crystal	system	functional	remark	segregation energy E$_{seg}$ referenced to the lowest-energy site in bulk NiAl (negative = favorable) [eV]
CsCl-type NiAl Σ75 (3 -4 0)/(2 -11 10) asymmetric grain boundary (52.2°) decorated with C interstitials	rank 98 among 108 sites, lowest MLIP energy first, solute density 0.81 nm⁻²	PBEsol	not checked against measurements; may depend on the cell's size	-0.02